{"compound": "[Ta(SO4)2(OH)(H2O)3] in water", "system": "dodecahedral, singlet, ligand bound by 4 sulfuryl O; ligand, in any protonation state: sulfate", "method": "ωB97M-V/SMD//B3LYP-D4 with no outer waters", "IAO net charge q(Ta) [e]": 1.99, "mean IAO group charge of a coordinated SO4 unit [e]": -1.23, "mean IAO partial charge on the H₂O ligands [e]": 0.26, "partial charge on the hydroxide ligand from intrinsic atomic orbital analysis [e]": -0.30, "partial charge on the most positive H atom from intrinsic atomic orbital analysis [e]": 0.458}
{"compound": "single gas-phase pair of neutral Mg and Sn atoms", "system": "lowest electronic state found, relative to the separate atoms", "method": "scalar-relativistic MP2", "remark": "not checked against measurements", "interatomic potential energy U(r) at r = 1.2 Å [eV]": 45.00, "interatomic potential energy U(r) at r = 1.3 Å [eV]": 30.85, "interatomic potential energy U(r) at r = 1.4 Å [eV]": 21.56, "interatomic potential energy U(r) at r = 1.5 Å [eV]": 15.23, "interatomic potential energy U(r) at r = 1.6 Å [eV]": 10.78, "interatomic potential energy U(r) at r = 1.8 Å [eV]": 5.163}
{"compound": "HfCl4 adsorbed on GaN(10-10), with one F on each top Ga and one H on each top N", "system": "coverage 1.01 per nm², intact", "method": "r2SCAN+rVV10", "remark": "not checked against measurements; at best metastable, as a reacted form is lower in r2SCAN+rVV10", "E_slab+ads − E_slab − E_ads,free [eV]": -1.68}
{"compound": "a free-standing (110) film of 8 cation layers cut from polar orthorhombic (Pca21) HfO2", "system": "polar axis c, with 3 HCl taken up on each face per 36 Å² cell", "method": "r2SCAN+rVV10", "remark": "not checked against measurements; some molecules are loosely bound and turn easily; sensitive to the arrangement of H", "cation interlayer distance d_7,8, counted from the higher-vacuum-level face [Å]": 1.612}
{"compound": "magnesium at the Σ11 (332)[1-10] symmetric tilt boundary of body-centered cubic Mo", "system": "one solute atom per 0.93 nm²", "method": "r2SCAN meta-GGA", "remark": "only its sign was checked against measurements", "free-surface minus interface segregation energy per solute atom (Rice-Wang, negative = embrittling), with the most stable site on either fracture surface [eV]": -1.55, "change in work of separation per area, solute in the most favourable surface site on either side of the fracture [J m-2]": -0.27}
{"compound": "carbon-doped oxide (SiCOH) with two CH3 for every three Si (amorphous Si27C18O45H54 model)", "system": "reaction Si-CH3 + HF → Si-F + CH4 of one molecule with one Si-CH3 bond, at one 1.83 Å bond picked for a low transition state, with the attacked Si bonded to 3 O and 1 C, and the leaving C to 3 H and 1 Si at angles of 110°, 111° and 113° to the bond, in the product", "method": "r2SCAN+rVV10", "remark": "the glass is a bond-switching model", "QTAIM charge of the attacked Si center [e]": 3.27, "Bader charge q of the F from the incoming molecule [e]": -0.85}
{"compound": "InP(110) slab with 4.1 HBr per nm² adsorbed on its originally bare surface", "system": "removal of one surface atom as InBr(g), 1.47 nm² cell", "method": "RPBE//r2SCAN+rVV10", "remark": "not checked against measurements; an upper bound", "ΔE_removal at the most favorable site found, with any ligands drawn from the surface [eV]": 1.85}
{"compound": "gas-phase dissociative electron attachment e⁻ + In(OMe)2 → In(OMe) + OCH3⁻", "method": "PBE0-D3(BJ)//ωB97X-D3(BJ)", "remark": "not checked against measurements", "thermodynamic threshold (T = 0 K) [eV]": -0.32}